Simulation summary

## As1 Ga1 (space group F-43m), Se_As at the As core of the 90° Shockley partial dislocation, Burgers vector 1/6⟨112⟩, line along ⟨110⟩, glide plane (111), core structure: glide set, with the double-period reconstruction, one defect per 16.0 Å of line
DFT-r2SCAN results
nearest-neighbor distance of Se at the dislocation core, charge state -1: 2.42 angstrom
Löwdin charge on Se at the dislocation core in charge state -1: -0.10 e
lowest-energy site to core center distance (q = -1): 0.8 angstrom
percentage excess in Voronoi volume, in the pristine core, at its preferred site in charge state -1: 2.9 %

## Si (space group Fd-3m), Se dopant on the Si lattice site at the positive (interstitial) Frank partial, Burgers vector 1/3⟨111⟩, line along ⟨110⟩, fault plane (111), core structure: 5/7 ring, with every atom fourfold, one defect per 15.4 Å of line
DFT-r2SCAN results
nearest-neighbor distance of Se at the dislocation core, charge state 0: 2.37 angstrom
Löwdin charge on Se at the dislocation core in charge state 0: -0.21 e
lowest-energy site to core center distance (q = 0): 2.6 angstrom
percentage excess in Voronoi volume, in the pristine core, at its preferred site in charge state 0: 5.0 %